Computed values

Calculations on orthorhombic RuCrO₄ (space group Cmmm) with r2SCAN+U yield an absorptive part of the interband relative permittivity at 0.5 eV of 6.8, an absorptive part of the interband relative permittivity at 0.75 eV of 6.1, an absorptive part of the interband relative permittivity at 1 eV of 7.7, an absorptive part of the interband relative permittivity at 1.25 eV of 6.2, an absorptive part of the interband relative permittivity at 1.5 eV of 9.8 and an absorptive part of the interband relative permittivity at 2 eV of 4.7. Calculations on tetragonal GaFePt₂ (space group P4/mmm) with r2SCAN yield an absorptive part of the interband relative permittivity at 3 eV of 16 and an absorptive part of the interband relative permittivity at 5 eV of 7.5. Calculations on tetragonal Sn₂Mg₂Ba (space group I4/mmm) with r2SCAN yield an absorptive part of the interband relative permittivity at 3 eV of 15 and an absorptive part of the interband relative permittivity at 5 eV of 5.5. With r2SCAN, we obtain for orthorhombic RuTiSi (space group Pnma) an absorptive part of the interband relative permittivity at 3 eV of 18 and an absorptive part of the interband relative permittivity at 5 eV of 10. Calculations on BaY2Zn3 (space group P4/mmm) with r2SCAN yield an absorptive part of the interband relative permittivity at 0.5 eV of 68, an absorptive part of the interband relative permittivity at 0.75 eV of 32, an absorptive part of the interband relative permittivity at 1 eV of 21, an absorptive part of the interband relative permittivity at 1.25 eV of 20, an absorptive part of the interband relative permittivity at 1.5 eV of 17 and an absorptive part of the interband relative permittivity at 2 eV of 17. With r2SCAN, we obtain for monoclinic Nb₄TaZr (space group C2/m) an absorptive part of the interband relative permittivity at 3 eV of 17 and an absorptive part of the interband relative permittivity at 5 eV of 18. Calculations on tetragonal Au₂AgV (space group P4/mmm) with r2SCAN yield an absorptive part of the interband relative permittivity at 0.5 eV of 57, an absorptive part of the interband relative permittivity at 0.75 eV of 49, an absorptive part of the interband relative permittivity at 1 eV of 43, an absorptive part of the interband relative permittivity at 1.25 eV of 38, an absorptive part of the interband relative permittivity at 1.5 eV of 38 and an absorptive part of the interband relative permittivity at 2 eV of 22. With r2SCAN, we obtain for CaTa2Al4 (space group I4/mmm) an absorptive part of the interband relative permittivity at 3 eV of 14 and an absorptive part of the interband relative permittivity at 5 eV of 12. With r2SCAN, we obtain for hexagonal Ga₄ScSr (space group P6/mmm) an absorptive part of the interband relative permittivity at 3 eV of 13 and an absorptive part of the interband relative permittivity at 5 eV of 7.9. Calculations on rhombohedral AgPtPd₂Ca₄ (space group R3̄m) with r2SCAN yield an absorptive part of the interband relative permittivity at 3 eV of 5.0 and an absorptive part of the interband relative permittivity at 5 eV of 3.7. Calculations on tetragonal NbHf₂Te₂ (space group I4/mmm) with r2SCAN+rVV10 yield an absorptive part of the interband relative permittivity at 0.5 eV of 15, an absorptive part of the interband relative permittivity at 0.75 eV of 18, an absorptive part of the interband relative permittivity at 1 eV of 18, an absorptive part of the interband relative permittivity at 1.25 eV of 8.2, an absorptive part of the interband relative permittivity at 1.5 eV of 6.1 and an absorptive part of the interband relative permittivity at 2 eV of 11. With r2SCAN, we obtain for cubic AlAgMgLa (space group F4̄3m) an absorptive part of the interband relative permittivity at 0.5 eV of 3.9, an absorptive part of the interband relative permittivity at 0.75 eV of 12, an absorptive part of the interband relative permittivity at 1 eV of 22, an absorptive part of the interband relative permittivity at 1.25 eV of 26, an absorptive part of the interband relative permittivity at 1.5 eV of 18 and an absorptive part of the interband relative permittivity at 2 eV of 26. With r2SCAN, we obtain for tetragonal AlCo₄Fe₃ (space group P4/mmm) an absorptive part of the interband relative permittivity at 0.5 eV of 42, an absorptive part of the interband relative permittivity at 0.75 eV of 15, an absorptive part of the interband relative permittivity at 1 eV of 12, an absorptive part of the interband relative permittivity at 1.25 eV of 20, an absorptive part of the interband relative permittivity at 1.5 eV of 23 and an absorptive part of the interband relative permittivity at 2 eV of 25. With r2SCAN, we obtain for Au2SbTe (space group R3m) an absorptive part of the interband relative permittivity at 0.5 eV of 89, an absorptive part of the interband relative permittivity at 0.75 eV of 83, an absorptive part of the interband relative permittivity at 1 eV of 54, an absorptive part of the interband relative permittivity at 1.25 eV of 52, an absorptive part of the interband relative permittivity at 1.5 eV of 48 and an absorptive part of the interband relative permittivity at 2 eV of 27. Calculations on cubic Ta₂Ag₂O₇ (space group Fd3̄m) with r2SCAN yield an absorptive part of the interband relative permittivity at 0.5 eV of 2.9, an absorptive part of the interband relative permittivity at 0.75 eV of 5.2, an absorptive part of the interband relative permittivity at 1 eV of 10, an absorptive part of the interband relative permittivity at 1.25 eV of 8.2, an absorptive part of the interband relative permittivity at 1.5 eV of 6.9 and an absorptive part of the interband relative permittivity at 2 eV of 1.4. With r2SCAN, we obtain for orthorhombic AgNi₃La₄ (space group Pmm2) an absorptive part of the interband relative permittivity at 0.5 eV of 64, an absorptive part of the interband relative permittivity at 0.75 eV of 33, an absorptive part of the interband relative permittivity at 1 eV of 28, an absorptive part of the interband relative permittivity at 1.25 eV of 23, an absorptive part of the interband relative permittivity at 1.5 eV of 22 and an absorptive part of the interband relative permittivity at 2 eV of 20. Calculations on hexagonal GaPtZr (space group P6̄2c) with r2SCAN yield an absorptive part of the interband relative permittivity at 0.5 eV of 25, an absorptive part of the interband relative permittivity at 0.75 eV of 17, an absorptive part of the interband relative permittivity at 1 eV of 22, an absorptive part of the interband relative permittivity at 1.25 eV of 29, an absorptive part of the interband relative permittivity at 1.5 eV of 26 and an absorptive part of the interband relative permittivity at 2 eV of 27. With r2SCAN, we obtain for trigonal Au₂CaSrP₂ (space group P3̄m1) an absorptive part of the interband relative permittivity at 0.5 eV of 11, an absorptive part of the interband relative permittivity at 0.75 eV of 12, an absorptive part of the interband relative permittivity at 1 eV of 7.2, an absorptive part of the interband relative permittivity at 1.25 eV of 5.7, an absorptive part of the interband relative permittivity at 1.5 eV of 5.0 and an absorptive part of the interband relative permittivity at 2 eV of 13. Calculations on orthorhombic Zn₃Cu (space group Pmmn) with r2SCAN yield an absorptive part of the interband relative permittivity at 3 eV of 22 and an absorptive part of the interband relative permittivity at 5 eV of 4.1. With r2SCAN, we obtain for monoclinic AuMg₁₁Sr (space group C2/m) an absorptive part of the interband relative permittivity at 0.5 eV of 138, an absorptive part of the interband relative permittivity at 0.75 eV of 69, an absorptive part of the interband relative permittivity at 1 eV of 44, an absorptive part of the interband relative permittivity at 1.25 eV of 34, an absorptive part of the interband relative permittivity at 1.5 eV of 26 and an absorptive part of the interband relative permittivity at 2 eV of 15. Calculations on Pd9SnBi2 (space group P4/mmm) with r2SCAN yield an absorptive part of the interband relative permittivity at 0.5 eV of 46, an absorptive part of the interband relative permittivity at 0.75 eV of 25, an absorptive part of the interband relative permittivity at 1 eV of 27, an absorptive part of the interband relative permittivity at 1.25 eV of 35, an absorptive part of the interband relative permittivity at 1.5 eV of 38 and an absorptive part of the interband relative permittivity at 2 eV of 33. Calculations on tetragonal IrLa₃S₂ (space group I4/mmm) with r2SCAN+rVV10 yield an absorptive part of the interband relative permittivity at 0.5 eV of 25, an absorptive part of the interband relative permittivity at 0.75 eV of 12, an absorptive part of the interband relative permittivity at 1 eV of 6.9, an absorptive part of the interband relative permittivity at 1.25 eV of 3.9, an absorptive part of the interband relative permittivity at 1.5 eV of 4.2 and an absorptive part of the interband relative permittivity at 2 eV of 6.3. With r2SCAN, we obtain for hexagonal BiGa₅In₅ (space group P6̄m2) an absorptive part of the interband relative permittivity at 3 eV of 10 and an absorptive part of the interband relative permittivity at 5 eV of 1.9. Calculations on rhombohedral Sn₂AuTe (space group R3m) with r2SCAN+rVV10 yield an absorptive part of the interband relative permittivity at 3 eV of 11 and an absorptive part of the interband relative permittivity at 5 eV of 4.0.